Relaxed structures from a DFT study of these cases:
- bis(1-dimethylamino-2-propoxo)copper adsorbed on a full inhibitor layer of (dimethylamino)trimethylsilane (bound by SiMe3(NMe2) + H* → SiC3H9* + C2H7N; 2.8 per nm²) on amorphous SiO2 with 4.1 OH per nm²
- the reaction O-H* + Cu(dmap)2 → O-Cu(dmap)* + Hdmap (Cu(dmap)2 = bis(1-dimethylamino-2-propoxo)copper) at a full inhibitor layer of (dimethylamino)trimethylsilane (bound by SiMe3(NMe2) + H* → SiC3H9* + C2H7N; 2.8 per nm²) on amorphous SiO2 with 4.1 OH per nm²
- the reaction O-[C3H9Si]* + Cu(dmap)2 → O-Cu(dmap)* + [C3H9Si]dmap (Cu(dmap)2 = bis(1-dimethylamino-2-propoxo)copper) at a full inhibitor layer of (dimethylamino)trimethylsilane (bound by SiMe3(NMe2) + H* → SiC3H9* + C2H7N; 2.8 per nm²) on amorphous SiO2 with 4.1 OH per nm²
- bis(1-dimethylamino-2-propoxo)copper adsorbed on a full inhibitor layer of (dimethylamino)trimethylsilane (bound by SiMe3(NMe2) + H* → SiC3H9* + C2H7N; 2.8 per nm²), less one molecule per cell, on amorphous SiO2 with 4.1 OH per nm²
- the reaction O-H* + Cu(dmap)2 → O-Cu(dmap)* + Hdmap (Cu(dmap)2 = bis(1-dimethylamino-2-propoxo)copper) at a full inhibitor layer of (dimethylamino)trimethylsilane (bound by SiMe3(NMe2) + H* → SiC3H9* + C2H7N; 2.8 per nm²), less one molecule per cell, on amorphous SiO2 with 4.1 OH per nm²
- the reaction O-[C3H9Si]* + Cu(dmap)2 → O-Cu(dmap)* + [C3H9Si]dmap (Cu(dmap)2 = bis(1-dimethylamino-2-propoxo)copper) at a full inhibitor layer of (dimethylamino)trimethylsilane (bound by SiMe3(NMe2) + H* → SiC3H9* + C2H7N; 2.8 per nm²), less one molecule per cell, on amorphous SiO2 with 4.1 OH per nm²

They can include metastable forms and reference structures, such as a clean host or a free molecule. Learned potentials proposed many of the starting structures, and made any amorphous part.

A slab (C22CuH68N2O62Si33, net moment 1 μB), relaxed in r2SCAN+rVV10 with the first 34 atoms held:
188
Lattice="12.0481 0 0 -0.1842 12.0409 0 0 0 32.5" pbc="T T F"
H 6.495 8.504 6
H 1.397 2.37 6.221
H 5.891 4.253 6.189
H 11.44 11.547 6.236
O 0.269 11.591 6.618
O 0.771 2.226 6.933
O 8.161 3.645 7.092
H 10.633 4.226 7.212
Si 6.606 3.958 7.436
Si 6.571 8.685 7.449
Si 0.771 0.764 7.654
O 7.192 10.182 7.744
H 2.94 4.14 7.884
Si 9.444 3.98 8.027
O 5.941 2.668 8.148
O 7.549 7.546 8.092
O 5.076 8.57 8.086
O 2.237 0.405 8.21
O 6.488 5.182 8.481
O 9.145 0.083 8.704
O 11.695 0.874 8.784
O 9.067 5.368 8.81
O 3.884 10.753 8.875
O 9.703 2.679 8.951
Si 7.654 6.183 8.968
Si 7.948 10.878 9.001
Si 3.326 0.06 9.347
Si 10.2 1.178 9.301
Si 4.285 9.267 9.312
O 8.806 9.659 9.647
O 2.968 8.441 9.835
O 6.863 11.426 10.101
O 5.329 9.28 10.562
O 2.308 11.819 10.685
Si 3.004 4.301 9.328
O 3.002 5.895 9.465
O 4.467 1.165 9.662
Si 5.351 2.521 9.652
O 4.372 3.749 9.987
O 1.797 3.59 10.145
O 7.305 6.45 10.519
Si 2.841 7.022 10.581
O 6.546 2.648 10.741
O 10.334 1.101 10.909
Si 9.216 9.497 11.216
O 1.397 6.774 11.288
O 10.687 10.045 11.537
O 11.749 3.258 11.564
O 4.136 7.031 11.578
O 9.043 3.195 11.739
Si 1.316 3.309 11.669
O 9.024 7.976 11.698
Si 7.113 11.488 11.718
Si 10.448 2.375 11.92
Si 7.692 7.086 11.941
Si 4.983 8.391 11.908
Si 7.598 2.478 11.951
Si 2.005 0.289 12.134
O 7.894 0.894 12.064
O 8.202 10.382 12.096
O 1.998 1.925 12.213
O 0.308 11.867 12.388
O 6.425 7.966 12.515
O 1.729 4.567 12.637
Si 1.176 6.102 12.762
O 5.912 11.23 12.776
O 4.018 9.249 12.867
Si 11.382 10.675 12.858
O 8.018 5.985 13.061
O 2.743 11.592 13.251
O 10.668 1.892 13.435
O 7.041 2.908 13.409
O 11.74 6.06 13.423
O 0.225 9.441 13.421
O 1.936 7.2 13.699
Si 3.38 10.265 13.948
O 10.322 11.357 13.904
Si 1.151 8.486 14.354
Si 5.925 11.356 14.419
Si 10.159 0.81 14.522
H 4.199 3.502 14.479
H 5.117 5.01 14.591
Si 8.344 6.228 14.644
O 6.038 0.885 14.776
O 8.604 1.191 14.812
Si 7.201 1.999 14.757
H 1.463 2.192 14.77
O 9.737 7.062 14.765
H 6.724 7.761 14.783
Si 11.255 6.549 14.923
O 2.345 9.43 14.873
O 4.533 10.738 14.957
O 7.133 10.59 15.145
C 4.518 4.295 15.161
H 1.073 11.444 15.211
O 7.131 7.073 15.319
O 8.622 4.873 15.437
O 0.13 7.82 15.417
H 3.617 4.816 15.501
H 0.584 3.407 15.692
H 7.932 4.241 15.712
C 1.207 2.516 15.784
O 10.886 0.983 15.936
O 6.92 2.969 16.023
O 11.432 5.384 16.005
H 9.462 8.923 16.234
H 2.138 2.798 16.275
C 1.034 11.578 16.291
H 9.99 10.592 16.468
Si 0.334 1.118 16.64
Si 5.47 3.626 16.612
H 0.515 10.714 16.714
H 2.065 11.566 16.652
H 4.286 1.453 16.845
C 9.305 9.823 16.829
Si 7.55 10.407 16.768
H 5.372 9.312 17.073
H 8.347 0.722 17.348
H 6.518 5.762 17.286
H 6.665 8.177 17.441
C 4.539 2.288 17.504
H 10.046 3.12 17.458
H 6.612 0.447 17.556
H 1.723 5.211 17.628
H 3.377 8.407 17.609
H 1.645 8.808 17.644
C 6.35 9.214 17.553
Si 11.306 5.266 17.664
C 7.415 12.035 17.666
C 5.978 4.962 17.794
H 3.613 2.694 17.921
H 9.014 4.458 17.94
H 9.576 9.598 17.865
H 9.753 7.158 17.985
C 9.998 4.011 18.087
H 11.422 7.727 18.072
C 2.461 8.324 18.194
H 5.124 1.903 18.341
C 0.955 4.82 18.3
H 5.099 5.402 18.278
C 10.754 6.909 18.348
H 2.23 7.272 18.349
H 1.106 3.743 18.367
C 0.12 1.247 18.485
H 6.619 4.546 18.576
H 6.217 9.436 18.617
H 3.782 10.43 18.553
H 7.565 11.845 18.734
H 11.663 0.342 18.837
H 11.595 2.104 18.828
H 1.103 1.281 18.965
H 10.075 3.701 19.133
H 2.224 11.015 19.188
H 1.158 5.244 19.287
H 10.707 6.863 19.441
C 3.087 10.365 19.395
N 2.654 8.954 19.504
H 5.418 0.033 19.715
H 0.584 9.314 19.775
H 4.219 3.798 20.006
H 7.096 7.341 20.181
H 3.947 0.852 20.291
C 1.422 8.828 20.293
O 3.441 6.334 20.364
H 1.205 7.77 20.432
C 4.678 0.071 20.518
H 5.943 5.451 20.591
Cu 4.146 8.056 20.581
C 3.839 10.749 20.668
H 2.65 3.826 20.82
O 4.794 9.772 20.936
C 3.716 4.015 20.951
C 6.964 7.635 21.222
C 3.944 5.469 21.336
H 7.015 8.72 21.296
H 1.556 9.298 21.267
H 5.193 0.338 21.442
C 5.438 5.743 21.513
H 3.102 10.823 21.494
H 4.098 3.332 21.715
N 5.644 7.197 21.687
H 7.761 7.18 21.827
H 3.444 5.637 22.313
H 5.884 5.188 22.35
C 5.44 7.614 23.08
H 5.474 8.702 23.123
H 4.466 7.272 23.426
H 6.217 7.185 23.727

A slab (C22CuH68N2O62Si33, net moment 1 μB), relaxed in r2SCAN+rVV10 with the first 34 atoms held:
188
Lattice="12.0481 0 0 -0.1842 12.0409 0 0 0 32.5" pbc="T T F"
H 6.495 8.504 6
H 1.397 2.37 6.221
H 5.891 4.253 6.189
H 11.44 11.547 6.236
O 0.269 11.591 6.618
O 0.771 2.226 6.933
O 8.161 3.645 7.092
H 10.633 4.226 7.212
Si 6.606 3.958 7.436
Si 6.571 8.685 7.449
Si 0.771 0.764 7.654
O 7.192 10.182 7.744
H 2.94 4.14 7.884
Si 9.444 3.98 8.027
O 5.941 2.668 8.148
O 7.549 7.546 8.092
O 5.076 8.57 8.086
O 2.237 0.405 8.21
O 6.488 5.182 8.481
O 9.145 0.083 8.704
O 11.695 0.874 8.784
O 9.067 5.368 8.81
O 3.884 10.753 8.875
O 9.703 2.679 8.951
Si 7.654 6.183 8.968
Si 7.948 10.878 9.001
Si 3.326 0.06 9.347
Si 10.2 1.178 9.301
Si 4.285 9.267 9.312
O 8.806 9.659 9.647
O 2.968 8.441 9.835
O 6.863 11.426 10.101
O 5.329 9.28 10.562
O 2.308 11.819 10.685
Si 3.01 4.298 9.328
O 3.032 5.895 9.451
O 4.472 1.161 9.662
Si 5.357 2.516 9.656
O 4.373 3.739 9.991
O 1.795 3.607 10.151
O 7.299 6.45 10.517
Si 2.857 7.017 10.569
O 6.551 2.64 10.751
O 10.335 1.096 10.91
Si 9.211 9.488 11.215
O 1.412 6.766 11.263
O 10.683 10.04 11.521
O 11.747 3.25 11.577
O 4.143 7.031 11.576
Si 1.314 3.313 11.674
O 9.02 7.968 11.698
Si 7.109 11.479 11.719
O 9.05 3.179 11.761
Si 10.454 2.357 11.938
Si 7.685 7.081 11.941
Si 4.98 8.396 11.911
Si 7.602 2.467 11.965
Si 1.995 0.291 12.128
O 7.895 0.882 12.076
O 8.196 10.37 12.096
O 1.993 1.925 12.209
O 0.303 11.855 12.381
O 6.424 7.972 12.515
O 1.727 4.571 12.643
Si 1.181 6.111 12.738
Si 11.379 10.659 12.844
O 5.906 11.222 12.777
O 4.008 9.243 12.876
O 7.998 5.973 13.059
O 2.74 11.595 13.236
O 11.727 6.098 13.345
O 7.051 2.891 13.428
O 0.208 9.417 13.406
O 10.685 1.859 13.45
O 1.941 7.208 13.682
Si 3.361 10.271 13.944
O 10.321 11.325 13.901
Si 1.141 8.478 14.348
Si 5.916 11.342 14.42
Si 10.177 0.773 14.538
H 4.116 3.163 14.642
H 4.863 4.767 14.622
Si 8.322 6.234 14.641
O 9.731 7.04 14.742
H 6.733 7.796 14.722
O 6.059 0.867 14.792
O 8.63 1.178 14.837
Si 7.223 1.981 14.776
H 1.818 0.974 14.883
Si 11.25 6.524 14.864
O 2.299 9.472 14.872
O 4.509 10.752 14.953
O 7.104 10.549 15.149
C 4.383 4.022 15.263
O 7.125 7.122 15.287
O 0.125 7.782 15.396
H 1.293 2.519 15.543
O 8.575 4.898 15.471
H 3.451 4.457 15.637
H 7.892 4.252 15.73
C 1.608 1.507 15.812
O 11.451 5.302 15.874
O 10.919 0.891 15.953
O 6.938 2.947 16.044
H 0.055 10.305 16.028
H 2.549 1.575 16.358
H 9.155 8.564 16.441
H 9.853 10.175 16.371
Si 5.483 3.545 16.683
Si 0.286 0.63 16.78
Si 7.446 10.323 16.786
C 9.122 9.554 16.889
C 0.404 10.841 16.909
H 1.467 10.629 17.033
H 6.316 5.838 17.109
H 5.13 9.614 17.148
H 4.575 1.288 17.202
H 6.21 8.224 17.281
H 8.517 0.543 17.373
H 10.214 2.948 17.366
H 6.759 0.497 17.547
H 1.451 3.687 17.506
Si 11.457 5.108 17.526
H 1.834 5.4 17.503
C 6.097 9.28 17.531
C 4.735 2.22 17.748
C 5.966 5.005 17.72
C 7.491 11.96 17.678
H -0.13 10.424 17.766
H 9.19 4.294 17.852
C 1.17 4.648 17.938
H 3.441 8.187 17.933
H 9.433 9.473 17.934
C 10.174 3.844 17.987
H 11.587 7.557 18.021
H 3.773 2.557 18.146
H 1.683 8.425 18.107
H 9.936 6.948 18.157
H 5.123 5.353 18.328
H 6.771 4.72 18.404
C 10.985 6.711 18.357
C 0.143 1.223 18.538
H 5.38 2.006 18.602
C 2.587 8.039 18.595
H 6.076 9.39 18.621
H 0.138 2.301 18.671
H 7.59 11.756 18.749
H 2.476 6.976 18.8
H 3.682 10.28 18.776
H 11.287 0.817 18.998
H 10.268 3.541 19.033
H 1.375 4.613 19.011
H 1 0.823 19.091
H 11.101 6.619 19.441
H 2.191 10.735 19.636
C 3.126 10.16 19.708
H 5.165 12 19.686
H 7.377 7.391 19.873
N 2.834 8.719 19.871
H 4.734 3.692 20.226
H 0.772 8.874 20.337
H 3.931 0.705 20.457
H 6.437 5.445 20.506
C 4.553 12.018 20.59
O 3.889 6.188 20.662
Cu 4.509 7.953 20.759
C 1.703 8.494 20.78
C 7.412 7.697 20.919
C 4.023 10.62 20.86
H 1.617 7.425 20.966
H 7.414 8.785 20.973
O 5.074 9.717 21.002
C 4.372 3.905 21.234
H 3.308 3.668 21.268
H 5.365 0.303 21.42
H 8.326 7.297 21.378
C 6.068 5.732 21.493
C 4.582 5.375 21.557
N 6.218 7.198 21.61
H 1.882 9.009 21.723
H 3.407 10.662 21.782
H 4.894 3.253 21.939
H 6.671 5.221 22.257
H 4.233 5.542 22.598
C 6.232 7.635 23.011
H 6.204 8.723 23.035
H 5.354 7.245 23.525
H 7.133 7.267 23.52

A slab (C22CuH68N2O62Si33, net moment 1 μB), relaxed in r2SCAN+rVV10 with the first 34 atoms held:
188
Lattice="12.0481 0 0 -0.1842 12.0409 0 0 0 32.5" pbc="T T F"
H 6.495 8.504 6
H 1.397 2.37 6.221
H 5.891 4.253 6.189
H 11.44 11.547 6.236
O 0.269 11.591 6.618
O 0.771 2.226 6.933
O 8.161 3.645 7.092
H 10.633 4.226 7.212
Si 6.606 3.958 7.436
Si 6.571 8.685 7.449
Si 0.771 0.764 7.654
O 7.192 10.182 7.744
H 2.94 4.14 7.884
Si 9.444 3.98 8.027
O 5.941 2.668 8.148
O 7.549 7.546 8.092
O 5.076 8.57 8.086
O 2.237 0.405 8.21
O 6.488 5.182 8.481
O 9.145 0.083 8.704
O 11.695 0.874 8.784
O 9.067 5.368 8.81
O 3.884 10.753 8.875
O 9.703 2.679 8.951
Si 7.654 6.183 8.968
Si 7.948 10.878 9.001
Si 3.326 0.06 9.347
Si 10.2 1.178 9.301
Si 4.285 9.267 9.312
O 8.806 9.659 9.647
O 2.968 8.441 9.835
O 6.863 11.426 10.101
O 5.329 9.28 10.562
O 2.308 11.819 10.685
Si 3.011 4.298 9.329
O 3.031 5.894 9.453
O 4.472 1.16 9.663
Si 5.358 2.515 9.656
O 4.374 3.739 9.992
O 1.796 3.604 10.15
O 7.299 6.45 10.517
Si 2.856 7.017 10.57
O 6.552 2.64 10.75
O 10.335 1.096 10.91
Si 9.211 9.489 11.215
O 1.41 6.767 11.265
O 10.682 10.041 11.521
O 11.748 3.251 11.577
O 4.141 7.029 11.577
Si 1.315 3.313 11.674
O 9.021 7.968 11.699
Si 7.109 11.48 11.719
O 9.05 3.177 11.761
Si 10.455 2.356 11.938
Si 7.687 7.08 11.941
Si 4.981 8.394 11.911
Si 7.601 2.466 11.966
Si 1.996 0.291 12.128
O 7.896 0.882 12.074
O 8.196 10.371 12.096
O 1.994 1.925 12.212
O 0.304 11.854 12.381
O 6.425 7.97 12.516
O 1.729 4.571 12.643
Si 1.181 6.111 12.74
Si 11.379 10.659 12.844
O 5.906 11.223 12.776
O 4.009 9.239 12.879
O 7.999 5.969 13.055
O 2.742 11.593 13.234
O 11.726 6.1 13.347
O 7.048 2.888 13.429
O 0.206 9.415 13.405
O 10.69 1.858 13.451
O 1.94 7.207 13.687
Si 3.361 10.269 13.945
O 10.323 11.323 13.905
Si 1.139 8.479 14.349
Si 5.917 11.34 14.42
Si 10.181 0.773 14.54
H 4.127 3.116 14.637
H 4.861 4.726 14.603
Si 8.323 6.224 14.637
O 9.728 7.036 14.741
H 6.724 7.774 14.721
O 6.062 0.865 14.794
O 8.632 1.177 14.834
Si 7.225 1.98 14.777
H 1.857 0.873 14.92
Si 11.247 6.525 14.866
O 2.297 9.473 14.876
O 4.51 10.75 14.951
O 7.106 10.544 15.145
C 4.381 3.986 15.25
O 7.118 7.101 15.287
O 0.123 7.782 15.397
H 1.319 2.441 15.511
O 8.581 4.884 15.461
H 3.443 4.417 15.61
H 7.893 4.246 15.729
C 1.626 1.439 15.823
O 11.453 5.303 15.874
O 10.922 0.895 15.956
O 6.942 2.946 16.045
H 0.009 10.274 16.04
H 9.809 9.914 16.227
H 2.556 1.527 16.387
H 9.001 8.403 16.613
Si 5.48 3.532 16.68
Si 0.279 0.601 16.79
Si 7.445 10.313 16.781
C 9.077 9.452 16.891
C 0.348 10.807 16.927
H 6.289 5.837 17.103
H 1.404 10.574 17.077
H 4.613 1.262 17.208
H 6.082 8.285 17.209
H 5.098 9.751 17.207
H 8.633 0.483 17.364
H 10.247 2.928 17.371
H 6.876 0.538 17.527
H 1.47 3.675 17.456
Si 11.479 5.096 17.524
H 1.857 5.387 17.482
C 6.054 9.329 17.526
C 4.754 2.201 17.75
C 5.94 5.002 17.712
C 7.571 11.949 17.666
H 9.214 4.272 17.844
H 11.833 10.405 17.773
C 1.195 4.629 17.909
H 9.462 9.511 17.912
C 10.2 3.827 17.987
H 11.583 7.548 18.005
H 3.406 8.169 17.955
H 3.785 2.519 18.147
H 1.657 8.452 18.132
H 9.958 6.905 18.243
H 5.087 5.343 18.31
H 6.74 4.726 18.406
C 11.021 6.691 18.378
C 0.153 1.21 18.544
H 5.403 2.003 18.605
C 2.55 8.042 18.618
H 6.082 9.371 18.62
H 0.195 2.289 18.666
H 7.652 11.746 18.739
H 2.411 6.982 18.82
H 3.662 10.267 18.791
H 11.28 0.85 19.01
H 10.29 3.53 19.035
H 1.411 4.574 18.98
H 0.993 0.78 19.101
H 11.207 6.606 19.453
C 3.114 10.152 19.728
H 2.181 10.732 19.662
H 5.162 11.971 19.662
H 7.351 7.358 19.858
N 2.816 8.714 19.893
H 4.684 3.676 20.219
H 3.943 0.692 20.445
H 0.765 8.89 20.394
H 6.406 5.412 20.498
C 4.563 12.002 20.575
O 3.862 6.174 20.672
Cu 4.495 7.936 20.766
C 1.698 8.495 20.818
C 7.399 7.655 20.906
C 4.026 10.611 20.868
H 1.602 7.425 20.997
H 7.415 8.743 20.967
O 5.07 9.7 21.009
C 4.335 3.886 21.232
H 3.27 3.653 21.278
H 5.39 0.293 21.392
H 8.313 7.242 21.355
C 6.045 5.701 21.487
C 4.556 5.354 21.559
N 6.206 7.167 21.603
H 1.9 9 21.762
H 3.421 10.671 21.796
H 4.862 3.227 21.928
H 6.648 5.187 22.248
H 4.216 5.519 22.603
C 6.229 7.603 23.004
H 6.214 8.692 23.028
H 5.348 7.223 23.52
H 7.127 7.224 23.511

A slab (C12H44O60Si33), relaxed in r2SCAN+rVV10 with the first 34 atoms held:
149
Lattice="12.0481 0 0 -0.1842 12.0409 0 0 0 27.5" pbc="T T F"
H 6.495 8.504 6
H 1.397 2.37 6.221
H 5.891 4.253 6.189
H 11.44 11.547 6.235
O 0.269 11.591 6.618
O 0.771 2.226 6.933
O 8.161 3.645 7.092
H 10.633 4.226 7.212
Si 6.606 3.958 7.436
Si 6.571 8.685 7.449
Si 0.771 0.764 7.654
O 7.192 10.182 7.743
H 2.94 4.14 7.884
Si 9.444 3.98 8.027
O 5.941 2.668 8.148
O 7.549 7.546 8.092
O 5.076 8.57 8.086
O 2.237 0.405 8.21
O 6.488 5.182 8.481
O 9.145 0.083 8.704
O 11.695 0.874 8.784
O 9.067 5.368 8.81
O 3.884 10.753 8.875
O 9.703 2.679 8.951
Si 7.654 6.183 8.968
Si 7.948 10.878 9
Si 3.326 0.06 9.347
Si 10.2 1.178 9.301
Si 4.285 9.267 9.312
O 8.806 9.659 9.647
O 2.968 8.441 9.835
O 6.863 11.426 10.101
O 5.329 9.28 10.562
O 2.308 11.819 10.685
Si 3.009 4.298 9.328
O 3.027 5.895 9.453
O 4.472 1.161 9.663
Si 5.357 2.517 9.658
O 4.372 3.74 9.992
O 1.793 3.605 10.15
O 7.297 6.456 10.515
Si 2.855 7.017 10.569
O 6.547 2.644 10.758
O 10.334 1.098 10.91
Si 9.208 9.491 11.215
O 1.411 6.766 11.268
O 10.679 10.045 11.514
O 11.748 3.251 11.583
O 4.142 7.03 11.575
Si 1.316 3.312 11.674
O 9.018 7.971 11.704
Si 7.107 11.482 11.718
O 9.048 3.18 11.767
Si 10.453 2.357 11.939
Si 7.686 7.079 11.941
Si 4.98 8.394 11.912
Si 7.599 2.469 11.972
Si 1.997 0.293 12.127
O 7.893 0.884 12.075
O 8.192 10.371 12.097
O 1.996 1.926 12.21
O 0.304 11.86 12.376
O 6.42 7.962 12.523
O 1.734 4.569 12.642
Si 1.186 6.108 12.742
Si 11.385 10.659 12.834
O 5.898 11.229 12.771
O 4.007 9.242 12.876
O 8.004 5.957 13.041
O 2.74 11.597 13.237
O 10.684 1.856 13.45
O 7.054 2.885 13.442
O 11.733 6.084 13.355
O 0.219 9.413 13.379
O 1.941 7.204 13.688
Si 3.359 10.271 13.943
O 10.331 11.316 13.9
Si 1.139 8.482 14.339
Si 5.907 11.342 14.414
Si 10.183 0.764 14.534
Si 8.337 6.171 14.626
O 9.728 7.003 14.747
H 6.672 7.638 14.722
O 6.053 0.866 14.797
O 8.631 1.151 14.829
Si 7.231 1.964 14.781
H 4.147 3.19 14.752
H 4.897 4.791 14.784
H 1.896 0.988 14.948
Si 11.258 6.521 14.87
O 2.293 9.475 14.869
O 4.508 10.747 14.952
O 7.101 10.552 15.134
O 7.116 7.009 15.301
C 4.421 4.024 15.403
O 8.629 4.814 15.411
O 0.109 7.802 15.382
H 1.26 2.52 15.542
H 7.946 4.195 15.725
H 3.495 4.448 15.802
O 10.923 0.892 15.949
C 1.613 1.532 15.851
O 11.497 5.322 15.902
H 0.078 10.323 16.021
O 6.976 2.907 16.074
H 9.829 10.034 16.235
H 2.521 1.663 16.44
H 9.07 8.467 16.455
Si 0.282 0.635 16.79
Si 5.551 3.489 16.779
C 9.102 9.485 16.835
Si 7.455 10.313 16.76
C 0.386 10.846 16.924
H 5.927 8.369 16.993
H 1.437 10.614 17.106
H 4.607 1.236 17.261
H 6.493 5.73 17.281
H 8.634 0.476 17.378
H 10.227 2.996 17.377
H 6.874 0.525 17.519
H 1.544 3.845 17.511
C 6.09 9.305 17.527
H 5.149 9.859 17.543
Si 11.467 5.155 17.555
H 11.846 10.431 17.746
C 7.569 11.94 17.664
C 4.796 2.15 17.828
H 1.817 5.563 17.815
H 9.197 4.339 17.855
C 6.063 4.91 17.858
H 9.467 9.461 17.865
C 10.18 3.889 18.001
C 1.165 4.716 18.049
H 9.975 7.046 18.115
H 11.655 7.589 18.058
H 3.842 2.503 18.231
H 5.192 5.302 18.391
C 11.002 6.768 18.361
C 0.113 1.248 18.538
H 0.146 2.328 18.648
H 6.791 4.589 18.606
H 6.351 9.056 18.56
H 5.438 1.902 18.676
H 7.64 11.728 18.736
H 11.229 0.887 18.982
H 10.262 3.585 19.047
H 0.938 0.824 19.119
H 1.252 4.517 19.12
H 11.062 6.668 19.449

A slab (C22CuH68N2O62Si33, net moment 1 μB), relaxed in r2SCAN+rVV10 with the first 34 atoms held:
188
Lattice="12.0481 0 0 -0.1842 12.0409 0 0 0 32.5" pbc="T T F"
H 6.495 8.504 6
H 1.397 2.37 6.221
H 5.891 4.253 6.189
H 11.44 11.547 6.236
O 0.269 11.591 6.618
O 0.771 2.226 6.933
O 8.161 3.645 7.092
H 10.633 4.226 7.212
Si 6.606 3.958 7.436
Si 6.571 8.685 7.449
Si 0.771 0.764 7.654
O 7.192 10.182 7.744
H 2.94 4.14 7.884
Si 9.444 3.98 8.027
O 5.941 2.668 8.148
O 7.549 7.546 8.092
O 5.076 8.57 8.086
O 2.237 0.405 8.21
O 6.488 5.182 8.481
O 9.145 0.083 8.704
O 11.695 0.874 8.784
O 9.067 5.368 8.81
O 3.884 10.753 8.875
O 9.703 2.679 8.951
Si 7.654 6.183 8.968
Si 7.948 10.878 9.001
Si 3.326 0.06 9.347
Si 10.2 1.178 9.301
Si 4.285 9.267 9.312
O 8.806 9.659 9.647
O 2.968 8.441 9.835
O 6.863 11.426 10.101
O 5.329 9.28 10.562
O 2.308 11.819 10.685
Si 3.038 4.291 9.324
O 3.08 5.888 9.44
O 4.474 1.154 9.661
Si 5.368 2.501 9.652
O 4.393 3.728 10.003
O 1.816 3.59 10.129
O 7.348 6.382 10.561
Si 2.875 7.01 10.551
O 6.59 2.593 10.71
O 10.359 1.102 10.909
O 1.415 6.737 11.21
Si 9.206 9.475 11.208
O 10.66 10.073 11.501
O 11.792 3.253 11.594
O 4.135 7.037 11.584
O 9.052 7.941 11.624
O 9.085 3.179 11.722
Si 1.362 3.305 11.661
Si 7.118 11.472 11.712
Si 7.647 2.446 11.917
Si 10.489 2.365 11.934
Si 4.989 8.395 11.92
Si 7.721 7.08 11.98
Si 1.965 0.289 12.117
O 7.94 0.86 12.08
O 8.165 10.327 12.101
O 2.023 1.919 12.209
O 0.254 11.904 12.355
O 6.437 7.973 12.487
O 1.837 4.566 12.6
Si 1.222 6.08 12.683
O 5.883 11.243 12.739
Si 11.332 10.706 12.825
O 4.021 9.241 12.905
O 2.658 11.56 13.234
O 7.083 2.913 13.35
O 11.78 5.943 13.309
O 8.083 6.164 13.262
O 0.176 9.481 13.398
O 10.679 1.894 13.463
O 1.899 7.236 13.621
H 5.806 5.159 13.891
Si 3.31 10.258 13.943
O 10.25 11.365 13.864
H 4.098 5.218 14.321
Si 1.068 8.482 14.302
Si 5.855 11.391 14.369
Si 10.164 0.804 14.544
H 4.003 2.417 14.512
O 8.935 8.361 14.528
H 8.25 9.044 14.525
O 6.126 0.901 14.733
Si 7.235 2.076 14.744
C 5.113 5.285 14.724
Si 8.549 6.783 14.726
O 8.65 1.287 14.918
Si 11.51 6.219 14.903
O 2.246 9.448 14.874
O 4.433 10.855 14.922
H 5.272 6.284 15.126
O 9.948 6.065 15.159
O 6.964 10.516 15.172
O 0.015 7.73 15.276
C 3.975 2.718 15.562
H 1.972 0.317 15.725
H 3.022 3.237 15.709
O 10.962 0.83 15.933
O 6.829 3.125 15.894
O 0.308 5.222 15.857
O 7.499 6.526 15.89
Si 5.339 3.914 15.967
H 11.164 9.907 16.088
H 3.978 1.814 16.168
H 3.01 6.495 16.52
H 5.736 8.03 16.451
H 1.652 1.781 16.64
C 1.619 0.695 16.688
Si 6.76 10.255 16.827
H 4.518 9.226 16.923
H 0.692 9.904 16.884
C 11.719 10.286 16.947
Si 11.953 0.107 17.043
H 1.986 7.807 17.102
C 5.537 8.881 17.105
H 8.884 8.97 17.142
H 9.115 10.71 17.193
H 5.321 0.056 17.288
C 2.3 6.781 17.301
Si 0.838 5.624 17.386
H 2.33 0.365 17.451
H 6.981 0.613 17.537
C 8.448 9.904 17.504
Cu 7.703 6.541 17.652
H 11.171 7.374 17.748
C 6.123 11.802 17.653
C 5.175 4.432 17.753
H 11.26 9.852 17.837
H 9.015 2.359 17.941
H 2.212 3.609 17.879
H 4.361 5.145 17.885
H 8.554 4.05 18.027
H 6.088 4.894 18.141
H 5.588 8.533 18.141
H 0.496 3.319 18.18
C 1.296 4.056 18.269
C 11.48 6.469 18.277
H 2.837 6.786 18.254
H 4.965 3.562 18.382
H 10.61 5.811 18.363
C 8.885 3.198 18.63
H 8.431 9.898 18.596
H 6.032 11.597 18.724
C 11.389 0.594 18.751
H 10.382 0.217 18.945
H 11.379 1.669 18.925
H 9.852 3.441 19.078
H 6.898 2.71 19.236
H 1.454 4.256 19.333
H 11.786 6.762 19.284
O 7.753 6.435 19.43
H 0.009 0.141 19.489
H 5.117 6.976 19.575
C 7.87 2.889 19.719
H 8.232 0.792 19.766
H 7.181 8.366 19.851
H 9.758 8.437 19.882
H 7.727 4.795 20.137
C 7.13 7.348 20.268
C 8.263 1.636 20.485
C 5.672 6.96 20.512
H 5.687 0.688 20.633
O 7.759 3.96 20.644
H 9.883 5.875 20.556
H 9.301 1.733 20.823
H 5.624 5.949 20.921
C 9.783 8.626 20.966
H 5.733 2.411 21.089
H 5.202 7.655 21.212
H 9.209 9.531 21.176
H 10.822 8.787 21.257
C 6.018 1.408 21.404
C 9.974 6.281 21.574
H 7.441 11.274 21.563
N 7.444 1.354 21.654
C 7.817 7.384 21.685
N 9.237 7.513 21.705
H 11.029 6.462 21.788
C 7.829 0.092 22.239
H 7.546 6.469 22.216
H 7.365 8.244 22.195
H 5.487 1.177 22.329
H 9.578 5.534 22.26
H 8.898 0.096 22.462
H 7.096 11.966 23.168
